According to PBEsol, a neutral vacancy on the Pd sublattice (VPd) in PdZrSb (Pnma) (24-atom cell, μ_i = μ_i(pure element)) has a ΔE_f of 0.95 eV. At the r2SCAN level, a neutral native S interstitial (S_i) in Sn3Ge3STe5 (P1) (24-atom cell, μ_i = μ_i(pure element)) (remark: doubtful: it includes the strain energy of another functional's geometry) shows a ΔE_f of 1.16 eV. According to PBEsol, neutral antisite S on the Ti sublattice (STi) in TiMnInS3 (Cmcm) (36-atom cell, μ_i = μ_i(pure element)) (remark: not the ground state) has a ΔE_f of 5.80 eV. According to SevenNet-0 (machine-learned potential), neutral antisite Ge on the Zn sublattice (GeZn) (5-fold site) in Zn3PtSr2Ge4 (P-4m2) (30-atom cell, μ_i = μ_i(pure element)) has a ΔE_f of 0.24 eV. At the r2SCAN level, a neutral Pd-on-Sn antisite in Pd4Sn (Fdd2) (30-atom cell, Pd-rich) shows a ΔE_f of 0.04 eV. According to HSE06, a neutral Pd-on-Te antisite in Pd2AuTe6 (P-31m) (27-atom cell, from the pure elements) (remark: doubtful: it includes the strain energy of another functional's geometry) has a ΔE_f of -0.55 eV. At the mBEEF level, a neutral vacancy on the Sn sublattice (VSn) (site 2 of 2) in Sn3Si3N8 (C2) (28-atom cell, μ_i = μ_i(pure element)) (remark: doubtful: it includes the strain energy of another functional's geometry) shows a ΔE_f of 6.84 eV. According to r2SCAN, a neutral native Zr interstitial (Zr_i) in ZrLaGe (P4/nmm) (24-atom cell, μ_i = μ_i(pure element)) has a ΔE_f of 2.38 eV. At the LDA level, neutral antisite Ag on the Cl sublattice (AgCl) in PbAgCs2Cl6 (I4/m) (40-atom cell, μ_i = μ_i(pure element)) (remark: doubtful: it includes the strain energy of another functional's geometry) shows a ΔE_f of 1.48 eV. At the PBEsol level, a neutral vacancy on the vanadium sublattice (v_V) (site 3 of 3) in Ga2V5C3 (R-3m) (40-atom cell, μ_i = μ_i(pure element)) shows a ΔE_f of 3.23 eV. At the LDA level, a neutral H interstitial in Cd2SSe (R3m) (48-atom cell, from the pure elements) (remark: doubtful: it includes the strain energy of another functional's geometry) shows a ΔE_f of 1.05 eV. At the r2SCAN level, neutral antisite Al on the Zn sublattice (AlZn) (next to 2 Al, 2 Mo and 6 Zn) in Al3Zn9Mo2 (P-3m1) (42-atom cell, μ_i = μ_i(pure element)) shows a ΔE_f of -0.05 eV.